Computed values

At the r2SCAN level, MgInF3 (Pm-3m, cubic) shows an elastic shear modulus of 39 GPa and a Young's modulus of 100 GPa.
According to r²SCAN+rVV10, SrPbTe2 (P-3m1) has an elastic shear modulus of 24 GPa and a Young's modulus of 61 GPa.